DFT results

We ran PBEsol on rhodium substituting for gallium in wurtzite gallium nitride (charge state +2) (remark: from a small supercell, whose images affect the defect strongly) and found that its rhodium–nitrogen distance for the 3 closest nitrogen neighbors is 1.92 Å, its spring constant along the Rh–N axis for each of the 3 nearest N atoms is 10.8 eV/Å², its 4th shortest Rh–N interatomic distance is 1.95 Å and its spring constant along the line from rhodium to the 4th closest nitrogen atom is 10.0 eV/Å².